crystal  symmetry  case  experimental value  theory  calculated smallest valence-to-conduction band gap at the same k-point [eV]
zinc-blende CdSe  F-43m  -  band gap = 1.7 eV (zincblende, 300 K)  SCAN  0.931
cubic lithium sulfide  -  [111] axis strained uniaxially by -3%  -  GW (G0W0@PBE)  6.114